DFT results

| formula | space group | system | method | net magnetic moment μ [μB/atom] |
|---|---|---|---|---|
| B2 CoFe | Pm-3m, #221 | (110)-oriented surface, 7.9 Å thin film | r²SCAN | 2.3 |